V_O with NH added near the interface between amorphous Al2O3 and β-Ga2O3(-201), depth 1.1 Å in β-Ga2O3 (from interface 1) by TASK (remark: one site in one model; a metastable level in HSE06; the passivant doesn't stay bonded at the defect; includes a wider rearrangement of the stack; the same calculation in HSE06 missed its lab check) -> (+2/+1) trap energy level above the β-Ga2O3 valence band (ET − EV) 0.66 eV, (+1/0) trap energy level above the β-Ga2O3 valence band (ET − EV) 0.48 eV
interstitial hydrogen near the interface of amorphous SiO2 on (010) β-Ga2O3, 3.4 Å inside a-SiO2 from interface 1, coordinated by 1 O (q = +1) or 1 Si (q = -1) by TASK (remark: one site in one model; its depth differs with its charge; the same calculation in HSE06 missed its lab check) -> (+1/-1) trap energy level above the β-Ga2O3 valence band (ET − EV) 3.53 eV